Within DD-PBE0 on HSE06 geometries, a Se-vacancy complex in Si-I (charge +1, spin 1/2, about Cs symmetry, nucleus: Si with 4 Si at 2.35 to 2.36 Å, 5.89 Å from the atom with the most spin) is found to have a net spin within the atom's Voronoi cell of 0.015 electrons.